Task: estimate the r2SCAN result for Ca4Ag3F12 in Im-3.
Answer: magnetisation μ0M 0.038 T and spin polarization P at the Fermi energy -100 %

Q: What does r2SCAN give for NiAgZn2 in P4/mmm?
A: The magnetisation μ0M is 0.051 T and the spin polarization P at the Fermi energy is 5 %.

Task: estimate the r²SCAN+rVV10 result for Ba4AsSe3 in Pm-3m.
Answer: magnetisation μ0M 0.040 T and spin polarization P at the Fermi energy -97 %

Task: estimate the r2SCAN result for LiZn3F8 in Cm.
Answer: magnetisation μ0M 0.074 T and spin polarization P at the Fermi energy -59 %

Q: What does r2SCAN give for La4Ag2GaAl in R-3m?
A: The magnetisation μ0M is 0.028 T and the spin polarization P at the Fermi energy is 21 %.

Q: What does r2SCAN give for Sr2GdIrO6 in P2_1/c?
A: The magnetisation μ0M is 0.42 T and the spin polarization P at the Fermi energy is 100 %.

Q: What does r2SCAN give for TiRhSn in P-62m?
A: The magnetisation μ0M is 0.072 T and the spin polarization P at the Fermi energy is 63 %.

Q: What does r²SCAN+U give for LiTl3Mn2Cl9 in P-3m1?
A: The magnetisation μ0M is 0.29 T and the spin polarization P at the Fermi energy is 100 %.

Task: estimate the r2SCAN result for Ba2CaTaO6 in C2/m.
Answer: magnetisation μ0M 0.076 T and spin polarization P at the Fermi energy -100 %

Q: What does r²SCAN+U+rVV10 give for RbSrMnBr5 in C2/c?
A: The magnetisation μ0M is 0.20 T.

Q: What does r²SCAN+U give for Ni2CrV3(PO4)6 in P1?
A: The magnetisation μ0M is 0.30 T.

Task: estimate the r2SCAN result for La6AuAl2 in P-62m.
Answer: magnetisation μ0M 0.019 T and spin polarization P at the Fermi energy 3 %

Q: What does r²SCAN+rVV10 give for K3Y3PuS8 in R-3m?
A: The magnetisation μ0M is 0.11 T.

Q: What does r²SCAN+rVV10 give for KZnPuCl6 in P-31c?
A: The magnetisation μ0M is 0.23 T.

Task: estimate the r²SCAN+rVV10 result for CaPuBr6 in R-3.
Answer: magnetisation μ0M 0.18 T

Task: estimate the r2SCAN result for Ca2YZn in P4mm.
Answer: magnetisation μ0M 0.080 T and spin polarization P at the Fermi energy -7 %

Task: estimate the r2SCAN result for ZrTiSn in Pnma.
Answer: magnetisation μ0M 0.21 T and spin polarization P at the Fermi energy -5 %

Task: estimate the r2SCAN result for Hf3Co2IrGa3 in P-62m.
Answer: magnetisation μ0M 0.022 T and spin polarization P at the Fermi energy 6 %

Q: What does r2SCAN give for Ba6AgIn2N in P2_1/c?
A: The magnetisation μ0M is 0.057 T and the spin polarization P at the Fermi energy is -95 %.

Q: What does r²SCAN+U give for CsCeF4 in Pnma?
A: The magnetisation μ0M is 0.11 T.

Q: What does r2SCAN give for MoCrMn in Imma?
A: The magnetisation μ0M is 0.47 T and the spin polarization P at the Fermi energy is -9 %.

Task: estimate the r2SCAN result for Mo3FeNiN in P2_13.
Answer: magnetisation μ0M 0.44 T and spin polarization P at the Fermi energy -12 %

Q: What does r2SCAN give for GdAl in Pbcm?
A: The magnetisation μ0M is 1.85 T and the spin polarization P at the Fermi energy is 32 %.

Task: estimate the r2SCAN result for Fe4Ni3 in P-1.
Answer: magnetisation μ0M 1.97 T and spin polarization P at the Fermi energy -60 %